Calculated properties

1. trigonal Ge3Si2C (space group P3m1), (11-20)-plane biaxial strain: +2.4%, cell clamped out of plane: GFN1-xTB (tight binding) theoretical band gap 0.00 eV
2. tetragonal PdAg (space group P4/nmm), 4/4 superlattice: DFT (PBEsol) theoretical band gap 0.00 eV
3. Hf3S3Se2Te (space group P3m1), +1.5% biaxial strain in the (0001) plane: r2SCAN+D3(BJ)-ATM (remark: doubtful: so small a gap may close between the k-points) theoretical band gap 0.03 eV
4. MgInZr8Au2 (space group I4/mmm): HISS theoretical band gap 0.00 eV
5. Sr2YSbO6 (space group C2/m): GW (G0W0 from HSE06) theoretical band gap 6.55 eV
6. orthorhombic WSe3 (space group Pbcm): AM05 theoretical band gap 0.00 eV
7. triclinic Fe2AsPTe2 (space group P-1): N12 theoretical band gap 0.69 eV
8. TiFeCoIn (space group F-43m): vdW-DF2 theoretical band gap 0.00 eV
9. SOF2 (space group P1): r2SCAN+D3(BJ) theoretical band gap 5.61 eV
10. rhombohedral Zn2CdBeTe4 (space group R3m): HSE06 hybrid DFT theoretical band gap 2.04 eV
11. hexagonal Al3Zn2NiY3 (space group P-62m): PBEsol+DMFT theoretical band gap 0.00 eV
12. rhombohedral GaGePb (space group R-3m): PBEsol+D3(BJ) theoretical band gap 0.00 eV